Crystal	Symmetry	Case	Functional	net magnetization [Bohr magnetons per atom]
RaCrS2	P4/nmm	+4.5% biaxial strain in the (001) plane, other dimensions held	DFT (LDA)	0.99